Simulation summary

binary-encounter-Bethe (BEB) theory on G0W0 levels//ωB97X-D3(BJ) gives gaseous MoCl4(PMe3) (name: tetrachloro(trimethylphosphine)molybdenum) (remark: not checked against measurements) a peak electron-impact total ionization cross section (TICS) of 32.6 Å² and a position of the maximum in the electron ionisation cross-section of 68 eV. binary-encounter-Bethe (BEB) theory on Hartree-Fock orbitals with an ωB97M-V threshold predicts that gaseous Bi(OMe)3 (name: trimethoxobismuth) (remark: this method missed its lab check) has a peak electron-impact total ionization cross section (TICS) of 17.1 Å². binary-encounter-Bethe (BEB) theory on G0W0 levels//ωB97X-D3(BJ) predicts that gaseous TeCl(SMe) (name: chloro(methanethiolato)tellurium) (remark: this method missed its lab check) has a peak electron-impact total ionization cross section (TICS) of 16.1 Å². binary-encounter-Bethe (BEB) theory on Hartree-Fock orbitals with an ωB97M-V threshold gives gaseous TeH(OtBu) (name: (tert-butoxo)hydridotellurium) (remark: this method missed its lab check) a peak electron-impact total ionization cross section (TICS) of 16.9 Å². binary-encounter-Bethe (BEB) theory on Hartree-Fock orbitals with an ωB97M-V threshold predicts that gaseous InH3(CO) (name: carbonyltrihydridoindium) (remark: this method missed its lab check) has a peak electron-impact total ionization cross section (TICS) of 7.96 Å². binary-encounter-Bethe (BEB) theory on G0W0 levels//ωB97X-D3(BJ) predicts that gaseous GaMe(CF3) (name: methyl(trifluoromethyl)gallium) (remark: this method missed its lab check) has a peak electron-impact total ionization cross section (TICS) of 11.3 Å². binary-encounter-Bethe (BEB) theory on G0W0 levels//ωB97X-D3(BJ) predicts that gaseous Ta(SH) (name: (sulfanyl)tantalum) (remark: not checked against measurements; a ground state's spin is unsure) has a peak electron-impact total ionization cross section (TICS) of 11.8 Å² and a position of the maximum in the electron ionisation cross-section of 52 eV. binary-encounter-Bethe (BEB) theory on G0W0 levels//ωB97X-D3(BJ) predicts that gaseous Ga(NMe2) (name: (dimethylamido)gallium) (remark: this method missed its lab check) has a peak electron-impact total ionization cross section (TICS) of 12.2 Å².